First-principles data

[optB88-vdW] MgGeP2 (I-42d), Rh substituting for Ge, 1 in 8 (remark: doubtful: the moment doesn't fit the electron count, so bands are partly filled on this k-mesh): computed largest spacing between adjacent energy levels near the Fermi level = 0.510 eV, computed HOMO-LUMO energy gap ΔEHL = 0.000 eV [observed: undoped MgGeP2 (sphalerite, F-43m): band gap = 2.0 eV]